DFT results

1. C₂₄H₄₈N₂O₂ (P1̄): r²SCAN+rVV10 Bader partial charge averaged over C sites 0.07 e, Bader partial charge averaged over H sites 0.04 e, Bader partial charge averaged over O sites -0.69 e, Bader partial charge averaged over N sites -1.11 e
2. CdHo₂Ge₂ (P4/mbm): r2SCAN Bader partial charge averaged over Ho sites 1.49 e, Bader partial charge averaged over Cd sites -0.38 e, Bader partial charge averaged over Ge sites -1.30 e
3. LaInP₂O₈ (P3̄): r2SCAN Bader partial charge averaged over La sites 2.31 e, Bader partial charge averaged over In sites 2.14 e, Bader partial charge averaged over P sites 3.89 e, Bader partial charge averaged over O sites -1.53 e
4. SnPt₆Sc₅ (Immm): r2SCAN Bader partial charge averaged over Sc sites 1.69 e, Bader partial charge averaged over Pt sites -1.48 e, Bader partial charge averaged over Sn sites 0.44 e
5. Pt₃Sr₂O₈ (R3̄m): r2SCAN Bader partial charge averaged over Sr sites 1.64 e, Bader partial charge averaged over Pt sites 1.57 e, Bader partial charge averaged over O sites -1.00 e
6. IrMg₅Y (Cmcm): r2SCAN Bader partial charge averaged over Y sites 1.55 e, Bader partial charge averaged over Mg sites 0.58 e, Bader partial charge averaged over Ir sites -4.46 e
7. NH₄CdBr₃ (Pnma): r²SCAN+rVV10 Bader partial charge averaged over N sites -1.14 e, Bader partial charge averaged over H sites 0.48 e, Bader partial charge averaged over Cd sites 1.09 e, Bader partial charge averaged over Br sites -0.62 e
8. Ga₆Rh (C2/c): r2SCAN Bader partial charge averaged over Rh sites -0.94 e, Bader partial charge averaged over Ga sites 0.16 e